DFT results

When B6P (#166) is calculated with RPBE//rev-vdW-DF2 (remark: not checked against measurements), the harmonic Gibbs formation energy at 200 °C vs. α-boron and black phosphorus is -0.284 eV per atom, the harmonic Gibbs formation energy at 300 °C vs. α-boron and black phosphorus is -0.282 eV per atom and the harmonic Gibbs formation energy at 400 °C vs. α-boron and black phosphorus is -0.280 eV per atom.
When atomic C on O-precovered Rh(111) (6.0 O/nm²) (1.01 nm² cell) is calculated with rev-vdW-DF2, the q_ads (Bader) is -0.37 e, the change in work function due to adsorption is 0.09 eV and the top harmonic vibrational frequency of the adsorbed species is 577 cm⁻¹.
When interstitial H in amorphous In-Ga-Zn oxide (In:Ga:Zn = 2:1:2) (mean over samples) is calculated with HSE06 (relaxed in HSE06) (remark: a learned potential made the glass; not checked against measurements; the RPA puts such levels lower in energy; some of its traps are shallow in r2SCAN, and may ionise in a larger cell), the E_CBM − ε(+1/-1), each charge state in its own ground-state site is -0.71 eV.
We ran r²SCAN+rVV10 on HNMe2 adsorbed on bare C54-TiSi2(001) (coverage 0.64 per nm², intact) (remark: the thin slab distorts; the surface is metastable, as it has a lower form) and found that its slab deformation energy is 0.10 eV, its adsorbate distortion energy is 0.04 eV, its interaction term of the adsorption energy, with adsorbate and surface in their deformed geometries is -1.62 eV and its non-local dispersion part of the adsorption energy is -0.28 eV.
We ran r2SCAN on an O atom (bonded to 4 In and 1 Ga; 3.06 Å from the defect) at interstitial H (charge -1; as H on metal; nearest metals Zn at 1.6 Å, In at 2.1 Å, Ga at 2.7 Å, In at 2.8 Å and In at 3.3 Å) in amorphous 2:2:1 indium-gallium-zinc oxide (remark: such values missed their lab check; a learned potential made the glass; usually not the lowest form at this charge; includes a lasting rearrangement of the glass) and found that its ¹⁷O quadrupole coupling constant (C_Q) is 2.21 MHz and its η (EFG) is 0.49.
When an O atom (bonded to 2 Si at 1.62 to 1.63 Å with an angle of 125°; 5.4 Å into the amorphous Si4O5N2 from the interface) in a stack of Si4O5N2 on Si(001) is calculated with HSE06 ΔSCF (remark: atoms' shifts narrowly missed their lab check; one small model of the interface), the O 1s BE shift (reference: mean peak position inside the amorphous Si4O5N2 film) is -0.07 eV.
We ran HSE06 on r²SCAN+rVV10 geometries on polar orthorhombic (Pca21) ZrO2 with Mg on 3.12% of the cation sites and compensating vacancies on 1.56% of the O sites ((111) film at +2% biaxial strain, one quasi-random Zr31MgO63 cell, lowest unconstrained path found for polarization reversal in 32 formula units) and found that its calculated band gap (at the transition state) is 5.53 eV.
We ran r²SCAN on r²SCAN+rVV10 geometries on the reaction C=C + HF → C(F)-CH of one molecule with one C=C bond in a-C:H with 36 at.% H (modeled as C96H54) (at one 1.34 Å bond picked for a low transition state, with the attacked C bonded to 3 C, and the double bond's other C to 1 H and 2 C at angles of 116° and 128° to the bond) (remark: not checked against measurements; the glass is a bond-switching model) and found that its pre-reaction complex (PRC) formation energy from the free gas molecule and the empty glass host is -0.26 eV.
When InMe3 adsorbed on bare monoclinic HfO2(-111) (coverage 0.76 per nm², intact) is calculated with r²SCAN+rVV10, the slab deformation energy is 0.39 eV, the adsorbate distortion energy is 0.60 eV, the interaction term of the adsorption energy, with adsorbate and surface in their deformed geometries is -2.57 eV and the non-local dispersion part of the adsorption energy is -0.46 eV.
When an O atom (neighbours In at 2.03 Å (which has 4 O), Zn at 2.13 Å (4 O), Zn at 2.13 Å (4 O), In at 2.44 Å (6 O); 2.6 Å from the defect) at an O vacancy holding one H (charge +1; as H on metal; the missing O was bonded to 3 In and 1 Zn; nearest metals Zn at 1.9 Å, In at 2.2 Å, In at 2.3 Å, In at 2.7 Å and Zn at 3.6 Å) in amorphous In-Ga-Zn oxide (In:Ga:Zn = 1:1:2) is calculated with LAK ΔSCF on r²SCAN geometries (remark: not checked against measurements; a learned potential made the glass; includes a lasting rearrangement of the glass; without the cell's charged background, about 0.2 eV higher per unit of positive charge), the oxygen 1s core-level binding energy minus its mean value in the film without defects is 0.27 eV.
When a (001) superlattice of perovskite SrTiO3 and BaTiO3 (1 and 1 cation planes in turn, stress-free, space group Cm, pseudocubic axes a ≤ b) is calculated with r²SCAN+rVV10 (remark: not checked against measurements; the cell is polar, so this may be a frozen ferroelectric's response; omits the quantum motion that keeps real SrTiO3 non-polar), the point-charge polarization with formal ionic charges is 18.1 μC/cm².
We ran HSE06 on a Si dangling bond (backed by three Si, a centre of the Pb family) near the interface of SiO2 on (110)-oriented Si (structure model 2) (2.2 Å into the Si from interface 2) (remark: one site in one model; this method missed its lab check) and found that its Fermi contact coupling of 29Si at the atom carrying the most spin, charge state 0 is -265.1 MHz.
When the reaction N(surface) + 3 HF(g) → 3 F(surface) + NH3(g) on rearranged form of amorphous Si3N4 with F and NH, after replacing 1.7 N per nm² by 3 F each (1.16 nm² cell) is calculated with HSE06//r²SCAN+rVV10 (remark: not checked against measurements; a rebuilt layer, which a real surface needn't reach; its edge-sharing tetrahedra may be unusually reactive; one patch of a glass that a learned potential made), the average reaction energy from zero to this coverage is -3.96 eV and the mean reaction energy between 0.9 nm⁻² and this coverage is -3.68 eV.
When the point defect O_i in Os (#194) (most stable site, O next to 4 Os, O taken from O2 gas) is calculated with r²SCAN+rVV10 on rescaled r²SCAN geometries (remark: the same calculation in r2SCAN missed its lab check on heats of solution), the solution energy E_sol excluding zero-point energy is 2.48 eV and the energy of solution corrected for zero-point vibrations using r2SCAN frequencies is 2.57 eV.
We ran r²SCAN on r²SCAN+rVV10 geometries on a surface O atom (bonded to 2 Si; 1.4 Å below the surface's top heavy atom; one of 4 alike) of α-cristobalite SiO2(101) surface with 4.9 NH2 groups per nm² (remark: one of several forms of this termination; the surface is metastable, as it has a lower form) and found that its ground-state Bader charge of O is -1.62 e and its Bader atomic charge q(O) in the core-hole final state, hole charge counted is -0.89 e.
When the ligand transfer F* + GeCl4 → Cl* + GeFCl3, which hands Cl to a top Ga atom (originally bonded to 3 F and 2 O) on F-terminated β-Ga2O3(010) (11.6 F/nm²) (1.37 nm² cell) is calculated with transition-state theory on rev-vdW-DF2//r²SCAN+rVV10 (remark: r2SCAN+rVV10 missed its lab check on barriers; the products lie above the transition state; the surface is metastable, as it has a lower form), the common logarithm of the reaction frequency per free site in s⁻¹ at 150 °C, gas supplied at 1 Torr is 1.0, the common logarithm of the reaction frequency per free site in s⁻¹ at 250 °C, gas supplied at 1 Torr is 0.9, the common logarithm of the reaction frequency per free site in s⁻¹ at 350 °C, gas supplied at 1 Torr is 0.8, the log10 of the rate constant (s⁻¹) from the adsorbed state at 150 °C is 6.9, the log10 of the rate constant (s⁻¹) from the adsorbed state at 250 °C is 7.9 and the log10 of the rate constant (s⁻¹) from the adsorbed state at 350 °C is 8.7.
When atomic silicon adsorbed as a layer on Mo(321) (1.11 nm² cell) is calculated with r²SCAN+rVV10//rev-vdW-DF2, the mean energy of formation per adsorbate from SiH4(g) and H2(g) at 13.5 per nm² is -1.11 eV and the mean energy of formation per adsorbate from SiH4(g) and H2(g) at 16.2 per nm² is -0.96 eV.
We ran r²SCAN on HSE06 geometries on the point defect C_O in corundum (Al2O3) (charge +1, spin 1/2, about C1 symmetry, nucleus: C with 1 O at 1.56 Å and 3 Al at 1.94 to 2.06 Å, part of the defect and with the most spin) (remark: this charge is never the stable one; in a test radical the isotropic part was over 25% off the all-electron value) and found that its ¹³C isotropic hyperfine parameter a_iso is 121 MHz and its dipolar ¹³C hyperfine coupling constant T (A∥ = a_iso + 2T) is 72.0 MHz.
We ran r²SCAN-D4//ωB97X-D3(BJ) on the gas-phase dissociative electron attachment e⁻ + CoOI2 → CoOI + I⁻ (remark: not checked against measurements; a ground state's spin is unsure; an electronic state is unsure) and found that its E_th (thermochemical, 0 K) is -2.12 eV.
We ran LAK on r²SCAN geometries on an O atom (bonded to 2 Ga and 1 Zn; 2.72 Å from the defect) at interstitial H (charge +1; as a hydroxyl; nearest metals Zn at 2.5 Å, In at 2.7 Å, Zn at 2.8 Å, Ga at 3.0 Å and Zn at 3.0 Å) in amorphous 1:3:2 indium-gallium-zinc oxide (remark: such values missed their lab check; a learned potential made the glass) and found that its ¹⁷O quadrupole coupling constant (C_Q) is 5.01 MHz.
When Si-Si bond cleavage in SiH2(OH)-SiH(SiH3)2 (a cluster model of silicon) by HF in aqueous solution (3 further explicit waters, etchant at 1 mol/L, associative path) is calculated with DLPNO-CCSD(T)/CBS//B3LYP-D4 plus ωB97M-V/SMD solvation (remark: this method missed its lab check), the effective activation Gibbs energy at 25 °C (maximum rise above the lowest preceding minimum, reactants included) is 75.0 kJ mol⁻¹ and the log₁₀(k_TST/s⁻¹) per bond (25 °C, [etchant] = 1 M) is -0.4.
We ran HSE06 on the point defect P_Si in zircon-type ZrSiO4 (remark: a charge may not be stable; the host's gap may be too narrow; this method missed its lab check) and found that its (−/2−) double acceptor level above the valence band is 6.36 eV and its (−/2−) double acceptor level below the conduction band is 0.09 eV.
We ran ωB97M-V with measured sublimation enthalpies and rev-vdW-DF2's formation energy of the solid on the reaction 1/2 [RhCl(PF3)2]2(g) + 4/3 AlH3(N(CH3)3)(g) → RhAl(s) + 1/3 AlCl3(g) + 4/3 N(CH3)3(g) + 2 PF3(g) + 2 H2(g) (remark: this method missed its lab check) and found that its ΔH_298K for the reaction is -2.38 eV.
When an extra Au atom in amorphous Ta4N5 (relaxed from the largest voids, mean over sites) is calculated with r2SCAN (remark: a learned potential made the glass), the electrons lost by Au at its resting site (Bader analysis) is -0.66 e, the V_B(Au), relaxed site is 21.9 Å^3, the magnetic moment of Au at its equilibrium site is 0.0 Bohr magnetons and the d_NN of Au at its relaxed site is 2.50 Å.